## In4GaAs2Bi3 in R3m, on the lattice of In4GaAs2Sb3
DFT-LDA results
computed band gap: 0.00 eV

## Sn$_{2}$Au$_{2}$Ba in I4/mmm, under +1.5% shear between [110] and [001]
GGA-PBEsol results
lowest optical-branch frequency at the BZ center (negative for an imaginary mode): 44.88 1/cm

## RhPt2Sn in P4/mmm, -2.4% uniaxial strain along [110]
r2SCAN+SOC results
V/N: 15.7 A^3/atom

## CGe3Si6 in Imm2
GGA-PBEsol results
B$_{0}$: 95 GPa